The O atom (of those within 4 Å) whose 1s level changes most at an O vacancy holding one H (charge -1; with two electrons trapped on metals) in amorphous In-Ga-Zn oxide (In:Ga:Zn = 2:1:2) was studied in LAK ΔSCF on r2SCAN geometries (remark: not checked against measurements; a learned potential made the glass; most sites may ionize in a larger cell; some sites aren't minima in HSE06; some sites include a lasting rearrangement of the glass; most sites are probably less stable than at charge +1), where its 1σ width of the O 1s core-level shift (CLS) distribution for 25 sites equals 0.57 eV.
Within HSE06 ΔSCF on r2SCAN geometries, a hydroxyl's O at interstitial H (charge +1) in amorphous ternary oxide containing gallium and zinc in a mole ratio of 5 to 1 (remark: a learned potential made the glass; some sites include a lasting rearrangement of the glass) is found to have a 1σ width of the O 1s core-level shift (CLS) distribution for 33 sites of 0.44 eV.
A hydroxyl's O at an O vacancy holding two H (charge +2) in amorphous Ga-Zn oxide (Ga:Zn = 1:2) was studied in LAK ΔSCF on r2SCAN geometries (remark: a learned potential made the glass; some sites include a lasting rearrangement of the glass), where its 1σ width of the O 1s core-level shift (CLS) distribution for 7 sites equals 0.56 eV.
Within LAK ΔSCF on r2SCAN geometries, the O atom (of those within 4 Å) whose 1s level changes most at an O vacancy holding one H (charge -1; with two electrons trapped on metals) in amorphous ternary oxide containing indium and gallium in a mole ratio of 1 to 1 (remark: not checked against measurements; a learned potential made the glass; some sites may ionize in a larger cell; some sites aren't minima in HSE06; some sites include a lasting rearrangement of the glass; most sites are probably less stable than at charge +1) is found to have a 1σ width of the O 1s core-level shift (CLS) distribution for 33 sites of 0.60 eV.
Within HSE06 ΔSCF on r2SCAN geometries, the O atom (of those within 4 Å) whose 1s level changes most at an O vacancy holding one H (charge +1) in amorphous ternary oxide containing indium and gallium in a mole ratio of 1 to 5 (remark: not checked against measurements; a learned potential made the glass; some sites aren't minima in HSE06; some sites include a lasting rearrangement of the glass) is found to have a 1σ width of the O 1s core-level shift (CLS) distribution for 24 sites of 0.34 eV.
The O atom (of those within 4 Å) whose 1s level changes most at an O vacancy holding one H (charge -1; with two electrons trapped on metals) in amorphous ternary oxide containing indium and zinc in a mole ratio of 2 to 1 was studied in r2SCAN ΔSCF (remark: not checked against measurements; a learned potential made the glass; most sites may ionize in a larger cell; some sites aren't minima in HSE06; some sites include a lasting rearrangement of the glass; most sites are probably less stable than at charge +1), where its 1σ width of the O 1s core-level shift (CLS) distribution for 22 sites equals 0.40 eV.